DFT results

formula  space group  method  remark  WTi2SiC4–NbTi2SiC4 mixing energy (Pm endmembers as reference) [meV atom⁻¹]
NbWTi4Si2C8  Pm, No. 6  hybrid DFT (HSE06)  doubtful: the cell and its end members may not have kept one structure  -0.886